1. amorphous oxide of In and Ga in the atomic ratio 2:1, In atom (bonded to 6 O; 2.80 Å from the defect) at interstitial H (charge -1; as a hydroxyl; nearest metals Ga at 2.4 Å, In at 2.7 Å, In at 2.8 Å, Ga at 2.8 Å and In at 3.0 Å): DFT (r2SCAN) (remark: not checked against measurements; a learned potential made the glass; it may ionize in a larger cell; metals trap two of the electrons, and in HSE06 such forms are almost never as stable as charge +1; without the cell's charged background, about 0.2 eV higher per unit of positive charge; with the core hole its sign may differ) initial-state In 1s core-level binding energy shift relative to the In average in the defect-free film -0.16 eV, initial-state contribution to the In 1s binding energy shift, referenced to the same atom with no defect present 0.01 eV
2. amorphous In-Ga-Zn-O (In:Ga:Zn = 2:1:3), In atom (bonded to 5 O; 3.50 Å from the defect) at an O vacancy holding one H (charge -1; as H on metal; the missing O was bonded to 2 In and 2 Zn; nearest metals Zn at 1.7 Å, In at 1.8 Å, Zn at 2.0 Å, In at 2.4 Å and In at 3.5 Å): DFT (r2SCAN) (remark: not checked against measurements; a learned potential made the glass; it may ionize in a larger cell; metals trap two of the electrons, and in HSE06 such forms are almost never as stable as charge +1; without the cell's charged background, about 0.2 eV higher per unit of positive charge; with the core hole its sign may differ) initial-state In 1s core-level binding energy shift relative to the In average in the defect-free film 0.29 eV, initial-state contribution to the In 1s binding energy shift, referenced to the same atom with no defect present -0.02 eV
3. amorphous In-Ga-Zn oxide (In:Ga:Zn = 5:1:6), In atom (bonded to 5 O and 1 H; to 5 O without the defect; 2.06 Å from the defect) at an O vacancy with one H 2.0 Å away (charge -1; as H on metal; the missing O was bonded to 1 In, 1 Ga and 1 Zn; the metals nearest to the vacant site are Zn at 1.6 Å, Ga at 1.7 Å, In at 2.3 Å, Zn at 3.4 Å and In at 3.4 Å): DFT (r2SCAN) (remark: not checked against measurements; a learned potential made the glass; it may ionize in a larger cell; metals trap two of the electrons, and in HSE06 such forms are almost never as stable as charge +1; without the cell's charged background, about 0.2 eV higher per unit of positive charge; with the core hole its sign may differ) initial-state In 1s core-level binding energy shift relative to the In average in the defect-free film -0.18 eV, initial-state contribution to the In 1s binding energy shift, referenced to the same atom with no defect present -0.22 eV
4. amorphous In-Zn oxide (In:Zn = 5:1), In atom (bonded to 5 O; 3.79 Å from the defect) at an O vacancy holding one H (charge -1; as H on metal; the missing O was bonded to 4 In; nearest metals In at 2.0 Å, In at 2.2 Å, In at 2.3 Å, In at 2.4 Å and Zn at 3.3 Å): DFT (r2SCAN) (remark: not checked against measurements; a learned potential made the glass; it may ionize in a larger cell; metals trap two of the electrons, and in HSE06 such forms are almost never as stable as charge +1; without the cell's charged background, about 0.2 eV higher per unit of positive charge; with the core hole its sign may differ) initial-state In 1s core-level binding energy shift relative to the In average in the defect-free film -0.10 eV, initial-state contribution to the In 1s binding energy shift, referenced to the same atom with no defect present 0.05 eV
5. amorphous-phase In<sub>2</sub>O<sub>3</sub>, In atom (bonded to 6 O; 3.37 Å from the defect) at interstitial H (charge +1; as a hydroxyl; nearest metals In at 2.5 Å, In at 2.6 Å, In at 2.6 Å, In at 3.0 Å and In at 3.4 Å): DFT (r2SCAN) (remark: not checked against measurements; a learned potential made the glass; without the cell's charged background, about 0.2 eV higher per unit of positive charge; with the core hole its sign may differ) initial-state In 1s core-level binding energy shift relative to the In average in the defect-free film -0.21 eV, initial-state contribution to the In 1s binding energy shift, referenced to the same atom with no defect present 0.04 eV
6. amorphous In-Ga oxide (In:Ga = 3:1), In atom (bonded to 6 O; 3.91 Å from the defect) at an O vacancy (charge 0; the missing O was bonded to 3 In and 1 Ga; nearest metals In at 1.5 Å, In at 2.4 Å, Ga at 2.5 Å, In at 2.6 Å and In at 2.8 Å): DFT (r2SCAN) (remark: not checked against measurements; a learned potential made the glass; it may ionize in a larger cell; includes a lasting rearrangement of the glass; with the core hole its sign may differ) initial-state In 1s core-level binding energy shift relative to the In average in the defect-free film 0.17 eV, initial-state contribution to the In 1s binding energy shift, referenced to the same atom with no defect present 0.03 eV
7. amorphous oxide of In and Zn in the atomic ratio 2:1, In atom (with a share of the trapped electrons; neighbours O at 2.14, 2.16, 2.21 and 2.26 Å; nearest metal In at 3.22 Å; 2.03 Å from the defect) at an O vacancy with one H 4.4 Å away (charge -1; as H on metal; the missing O was bonded to 2 In and 2 Zn; the metals nearest to the vacant site are In at 1.8 Å, In at 2.0 Å, Zn at 2.2 Å, Zn at 3.2 Å and In at 3.5 Å): DFT (r2SCAN) (remark: not checked against measurements; a learned potential made the glass; the structure isn't a minimum in HSE06; it may ionize in a larger cell; metals trap two of the electrons, and in HSE06 such forms are almost never as stable as charge +1; without the cell's charged background, about 0.2 eV higher per unit of positive charge; with the core hole its sign may differ) initial-state In 1s core-level binding energy shift relative to the In average in the defect-free film 0.34 eV, initial-state contribution to the In 1s binding energy shift, referenced to the same atom with no defect present 0.39 eV
8. amorphous In-Ga-Zn oxide (In:Ga:Zn = 3:2:1), In atom (bonded to 6 O; 2.96 Å from the defect) at interstitial H (charge -1; as a hydroxyl; nearest metals Zn at 2.2 Å, Zn at 2.4 Å, Zn at 2.5 Å, In at 3.0 Å and In at 3.1 Å): DFT (r2SCAN) (remark: not checked against measurements; a learned potential made the glass; the structure isn't a minimum in HSE06; it may ionize in a larger cell; metals trap two of the electrons, and in HSE06 such forms are almost never as stable as charge +1; without the cell's charged background, about 0.2 eV higher per unit of positive charge; with the core hole its sign may differ) initial-state In 1s core-level binding energy shift relative to the In average in the defect-free film -0.32 eV, initial-state contribution to the In 1s binding energy shift, referenced to the same atom with no defect present -0.10 eV
9. amorphous In-Ga-Zn-O (In:Ga:Zn = 2:3:1), In atom (bonded to 5 O; 3.22 Å from the defect) at interstitial H (charge +1; as a hydroxyl; nearest metals Ga at 2.3 Å, Ga at 2.6 Å, In at 2.6 Å, In at 3.0 Å and Ga at 3.0 Å): DFT (r2SCAN) (remark: not checked against measurements; a learned potential made the glass; without the cell's charged background, about 0.2 eV higher per unit of positive charge; with the core hole its sign may differ) initial-state In 1s core-level binding energy shift relative to the In average in the defect-free film 0.41 eV, initial-state contribution to the In 1s binding energy shift, referenced to the same atom with no defect present 0.10 eV
10. amorphous oxide of In and Zn in the atomic ratio 1:1, In atom (bonded to 5 O; 2.20 Å from the defect) at an O vacancy (charge +2; the missing O was bonded to 2 In and 2 Zn; nearest metals In at 2.2 Å, Zn at 2.3 Å, Zn at 2.5 Å, In at 2.7 Å and Zn at 2.9 Å): DFT (r2SCAN) (remark: not checked against measurements; a learned potential made the glass; includes a lasting rearrangement of the glass; without the cell's charged background, about 0.2 eV higher per unit of positive charge; with the core hole its sign may differ) initial-state In 1s core-level binding energy shift relative to the In average in the defect-free film 0.01 eV, initial-state contribution to the In 1s binding energy shift, referenced to the same atom with no defect present -0.07 eV
11. amorphous In-Ga-Zn oxide (In:Ga:Zn = 4:1:1), In atom (bonded to 6 O; 3.72 Å from the defect) at interstitial H (charge -1; as H on metal; nearest metals Zn at 1.6 Å, In at 1.9 Å, Ga at 2.8 Å, In at 2.9 Å and Ga at 3.0 Å): DFT (r2SCAN) (remark: not checked against measurements; a learned potential made the glass; usually not the lowest form at this charge; includes a lasting rearrangement of the glass; without the cell's charged background, about 0.2 eV higher per unit of positive charge; with the core hole its sign may differ) initial-state In 1s core-level binding energy shift relative to the In average in the defect-free film -0.63 eV, initial-state contribution to the In 1s binding energy shift, referenced to the same atom with no defect present -0.04 eV
12. amorphous oxide of In and Zn in the atomic ratio 1:2, In atom (bonded to 6 O; 3.91 Å from the defect) at an O vacancy holding one H (charge +1; as H on metal; the missing O was bonded to 5 Zn; nearest metals Zn at 1.9 Å, Zn at 2.0 Å, Zn at 2.1 Å, Zn at 2.4 Å and Zn at 2.5 Å): DFT (r2SCAN) (remark: not checked against measurements; a learned potential made the glass; without the cell's charged background, about 0.2 eV higher per unit of positive charge; with the core hole its sign may differ) initial-state In 1s core-level binding energy shift relative to the In average in the defect-free film -0.24 eV, initial-state contribution to the In 1s binding energy shift, referenced to the same atom with no defect present -0.05 eV
13. amorphous In-Ga-Zn-O (In:Ga:Zn = 1:1:4), In atom (bonded to 6 O; 3.70 Å from the defect) at an O vacancy holding one H (charge +1; as H on metal; the missing O was bonded to 1 In and 3 Zn; nearest metals Zn at 1.8 Å, Zn at 1.8 Å, Zn at 2.0 Å, In at 2.4 Å and Ga at 3.6 Å): DFT (r2SCAN) (remark: not checked against measurements; a learned potential made the glass; without the cell's charged background, about 0.2 eV higher per unit of positive charge; with the core hole its sign may differ) initial-state In 1s core-level binding energy shift relative to the In average in the defect-free film 0.08 eV, initial-state contribution to the In 1s binding energy shift, referenced to the same atom with no defect present -0.06 eV
14. amorphous InGaZnO4 (cooled at 3 K/ps), In atom (bonded to 6 O; to 7 O without the defect; 2.69 Å from the defect) at an O vacancy (charge +2; the missing O was bonded to 2 In and 1 Ga; nearest metals In at 2.0 Å, Ga at 2.1 Å, Ga at 2.5 Å, In at 2.7 Å and Ga at 3.3 Å): DFT (r2SCAN) (remark: not checked against measurements; a learned potential made the glass; without the cell's charged background, about 0.2 eV higher per unit of positive charge; with the core hole its sign may differ) initial-state In 1s core-level binding energy shift relative to the In average in the defect-free film 0.44 eV, initial-state contribution to the In 1s binding energy shift, referenced to the same atom with no defect present -0.04 eV
15. amorphous In-Ga-Zn-O (In:Ga:Zn = 1:2:1), In atom (bonded to 5 O; to 6 O without the defect; 2.24 Å from the defect) at an O vacancy holding one H (charge +1; as H on metal; the missing O was bonded to 2 In, 1 Ga and 1 Zn; nearest metals Zn at 2.0 Å, In at 2.2 Å, In at 2.3 Å, Ga at 2.5 Å and In at 3.3 Å): DFT (r2SCAN) (remark: not checked against measurements; a learned potential made the glass; without the cell's charged background, about 0.2 eV higher per unit of positive charge; with the core hole its sign may differ) initial-state In 1s core-level binding energy shift relative to the In average in the defect-free film 0.29 eV, initial-state contribution to the In 1s binding energy shift, referenced to the same atom with no defect present 0.61 eV
16. amorphous In-Ga-Zn-O (In:Ga:Zn = 5:1:3), In atom (bonded to 5 O and 1 H; to 6 O without the defect; 2.09 Å from the defect) at an O vacancy holding one H (charge -1; as H on metal; the missing O was bonded to 3 In and 1 Zn; nearest metals In at 2.0 Å, In at 2.0 Å, Zn at 2.3 Å, In at 2.5 Å and In at 3.7 Å): DFT (r2SCAN) (remark: not checked against measurements; a learned potential made the glass; it may ionize in a larger cell; metals trap two of the electrons, and in HSE06 such forms are almost never as stable as charge +1; without the cell's charged background, about 0.2 eV higher per unit of positive charge; with the core hole its sign may differ) initial-state In 1s core-level binding energy shift relative to the In average in the defect-free film -0.29 eV, initial-state contribution to the In 1s binding energy shift, referenced to the same atom with no defect present -0.32 eV
17. amorphous In-Zn oxide (In:Zn = 1:5), In atom (bonded to 5 O; to 6 O without the defect; 3.78 Å from the defect) at interstitial H (charge -1; as a hydroxyl; nearest metals Zn at 2.3 Å, Zn at 2.3 Å, Zn at 2.6 Å, In at 2.6 Å and In at 2.6 Å): DFT (r2SCAN) (remark: not checked against measurements; a learned potential made the glass; metals trap two of the electrons, and in HSE06 such forms are almost never as stable as charge +1; without the cell's charged background, about 0.2 eV higher per unit of positive charge; with the core hole its sign may differ) initial-state In 1s core-level binding energy shift relative to the In average in the defect-free film 0.00 eV, initial-state contribution to the In 1s binding energy shift, referenced to the same atom with no defect present 0.41 eV